First-principles data

Calculations on niobium mononitride (NbN) (space group Fm-3m) (tensile axis ∥ [111], all other σ_ij = 0) with PBEsol (remark: in r2SCAN the structure is unstable, or nearly so, even before it's strained) yield a true tensile stress (at 57.5% tensile strain) of 100.5 GPa and a true tensile stress (at 60% tensile strain) of 98.4 GPa. Calculations on magnesia (MgO) (space group Fm-3m) (tensile axis ∥ [110], all other σ_ij = 0) with RPBE (remark: past the first instability in r2SCAN) yield a true tensile stress (at 17.5% tensile strain) of 25.1 GPa, a true tensile stress (at 20% tensile strain) of 26.1 GPa, a true tensile stress (at 22.5% tensile strain) of 26.6 GPa, a true tensile stress (at 25% tensile strain) of 26.8 GPa, a true tensile stress (at 27.5% tensile strain) of 26.7 GPa and a true tensile stress (at 30% tensile strain) of 26.5 GPa. With r2SCAN, we obtain for silicon (Si) (space group Fd-3m) (under uniaxial strain perpendicular to (110), in-plane lattice parameters fixed) a true tensile stress (at 18% tensile strain) of 21.4 GPa, a true tensile stress (at 21% tensile strain) of 22.6 GPa, a true tensile stress (at 24% tensile strain) of 23.2 GPa, a true tensile stress (at 27% tensile strain) of 23.2 GPa, a true tensile stress (at 30% tensile strain) of 22.9 GPa and a true tensile stress (at 33% tensile strain) of 22.3 GPa. Calculations on LiNbO3 (space group R3c) (LiNbO3-type structure, in uniaxial strain normal to (0001), lateral lattice held) with r2SCAN yield a true tensile stress (at 1.2% tensile strain) of 2.79 GPa, a true tensile stress (at 3% tensile strain) of 6.73 GPa, a true tensile stress (at 6% tensile strain) of 12.5 GPa and a true tensile stress (at 9% tensile strain) of 17.3 GPa. Calculations on indium(III) phosphide (InP) (space group F-43m) (pulled along [100] under a steady isostatic pressure of 4 GPa, otherwise free to deform, stress and strain zeroed after pressurization) with RPBE (remark: past the first instability in r2SCAN) yield a true tensile stress (at 27.5% tensile strain) of 17.9 GPa, a true tensile stress (at 30% tensile strain) of 18.5 GPa, a true tensile stress (at 32.5% tensile strain) of 18.7 GPa and a true tensile stress (at 35% tensile strain) of 18.2 GPa. Calculations on silicon carbide (SiC) (space group P63mc) (4H, uniaxial tensile stress along [10-10]) with PBEsol yield a true tensile stress (at 1% tensile strain) of 4.60 GPa, a true tensile stress (at 2.5% tensile strain) of 11.3 GPa, a true tensile stress (at 5% tensile strain) of 21.8 GPa, a true tensile stress (at 7.5% tensile strain) of 31.2 GPa, a true tensile stress (at 10% tensile strain) of 39.3 GPa and a true tensile stress (at 12.5% tensile strain) of 46.0 GPa. With RPBE, we obtain for an ordered alloy with boron at a site fraction x = 1/8 on the gallium sublattice of gallium(III) arsenide (GaAs) (space group F-43m) (charge-neutral Ga7BAs8 cell with F-43m symmetry, under [111] uniaxial tensile stress, remaining stresses zero) a true tensile stress (at 1% tensile strain) of 1.20 GPa, a true tensile stress (at 2.5% tensile strain) of 2.88 GPa, a true tensile stress (at 5% tensile strain) of 5.38 GPa, a true tensile stress (at 6.2% tensile strain) of 6.36 GPa, a true tensile stress (at 7.5% tensile strain) of 7.21 GPa and a true tensile stress (at 8.1% tensile strain) of 7.25 GPa. Calculations on cobalt disilicide (CoSi2) (space group Fm-3m) (CaF2 structure, [100] tensile test at a constant negative hydrostatic pressure of magnitude 2 GPa, other stresses relaxed, stress and strain zeroed at that pressure) with PBEsol (remark: past the first instability in r2SCAN) yield a true tensile stress (at 60% tensile strain) of 38.9 GPa, a true tensile stress (at 62.5% tensile strain) of 38.6 GPa and a true tensile stress (at 65% tensile strain) of 38.2 GPa. Calculations on aluminum nitride (AlN) (space group P63mc) (wurtzite-type, uniaxial tension along [2-1-10] superimposed on a constant 8 GPa hydrostatic pressure, other stresses relaxed, stress and strain excluding the hydrostatic preload) with RPBE yield a true tensile stress (at 1% tensile strain) of 3.14 GPa, a true tensile stress (at 2.5% tensile strain) of 7.54 GPa, a true tensile stress (at 5% tensile strain) of 14.1 GPa, a true tensile stress (at 7.5% tensile strain) of 19.8 GPa, a true tensile stress (at 10% tensile strain) of 24.7 GPa and a true tensile stress (at 12.5% tensile strain) of 28.4 GPa. Calculations on tantalum mononitride (TaN) (space group Fm-3m) (tensile axis ∥ [111], all other σ_ij = 0) with PBEsol (remark: in r2SCAN the structure is unstable, or nearly so, even before it's strained) yield a true tensile stress (at 60% tensile strain) of 100.7 GPa. With PBEsol, we obtain for aluminum oxide (Al2O3) (space group R-3c) (corundum prototype, [2-1-13] tensile test, uniaxial stress state) a true tensile stress (at 11.2% tensile strain) of 25.8 GPa and a true tensile stress (at 12.5% tensile strain) of 23.9 GPa. Calculations on an ordered alloy with Si on 1 of 8 Ge sites in Ge (space group Fd-3m) (neutral Ge7Si cell of symmetry P-43m, in tension along [111], other stresses relaxed) with RPBE yield a true tensile stress (at 15% tensile strain) of 11.5 GPa, a true tensile stress (at 17.5% tensile strain) of 11.7 GPa, a true tensile stress (at 18.8% tensile strain) of 11.6 GPa and a true tensile stress (at 20% tensile strain) of 11.1 GPa. Calculations on iridium (Ir) (space group Fm-3m) (tensile axis ∥ [221], all other σ_ij = 0) with RPBE (remark: past the first instability in r2SCAN) yield a true tensile stress (at 7.5% tensile strain) of 28.7 GPa, a true tensile stress (at 8.8% tensile strain) of 30.4 GPa, a true tensile stress (at 10% tensile strain) of 31.2 GPa, a true tensile stress (at 11.2% tensile strain) of 31.1 GPa and a true tensile stress (at 12.5% tensile strain) of 28.3 GPa. Calculations on copper (Cu) (space group Fm-3m) (pulled along [111] under a steady isostatic pressure of 4 GPa, otherwise free to deform, stress and strain zeroed after pressurization) with RPBE yield a true tensile stress (at 1% tensile strain) of 1.99 GPa, a true tensile stress (at 2.5% tensile strain) of 4.84 GPa, a true tensile stress (at 5% tensile strain) of 9.13 GPa, a true tensile stress (at 7.5% tensile strain) of 12.8 GPa and a true tensile stress (at 10% tensile strain) of 15.8 GPa. With PBEsol, we obtain for aluminum (Al) (space group Fm-3m) (tensile axis [111], superimposed isotropic tension held at 2 GPa, remaining stresses relaxed, with the hydrostatically expanded crystal as the stress and strain reference) (remark: past the first instability in r2SCAN) a true tensile stress (at 32.5% tensile strain) of 9.77 GPa and a true tensile stress (at 35% tensile strain) of 9.64 GPa. With PBEsol, we obtain for carbon (C) (space group Fd-3m) (tensile axis [111], superimposed isotropic tension held at 2 GPa, remaining stresses relaxed, with the hydrostatically expanded crystal as the stress and strain reference) a true tensile stress (at 1% tensile strain) of 11.6 GPa, a true tensile stress (at 2.5% tensile strain) of 27.6 GPa, a true tensile stress (at 5% tensile strain) of 50.4 GPa, a true tensile stress (at 7.5% tensile strain) of 68.2 GPa, a true tensile stress (at 10% tensile strain) of 80.6 GPa and a true tensile stress (at 12.5% tensile strain) of 86.4 GPa.